Simulation summary

[r2SCAN meta-GGA] the Σ13 (431)[-111] symmetric tilt grain boundary in bcc V: shortest V-V contact = 2.25 angstrom